Calculated properties

Mo(110)-(2×1) with 0.5 ML of O in threefold hollow sites, O atom (bonded to Ru) of intact adsorbed RuO4, adsorbed at an areal density of 0.89/nm² by PBEsol ΔSCF on r2SCAN+rVV10 geometries (remark: not checked against measurements; partly dissociated, with a bond stretched by over 18%; at best metastable, as a reacted form is lower; a bond of the surface opens) -> O 1s binding energy plus the adsorbate-free surface's work function minus the 1s binding energy of O bonded to Ru in gaseous RuO4 -3.65 eV
gas-phase oxidative addition Rh(MeCp) + HI → RhH(MeCp)I by CCSD(T)//ωB97X-D3(BJ) (remark: the same calculation in ωB97M-V missed its lab check on transition metals' reaction enthalpies) -> ΔHr(T = 298 K) -267.5 kJ mol⁻¹